First-principles data

Calculations on SbB3N4 (Pm) with rev-vdW-DF2 yield an energy of formation of -0.54 eV/atom.
Calculations on a freestanding sheet of MgS3Si with DFT-LDA yield an energy of formation of -0.67 eV/atom.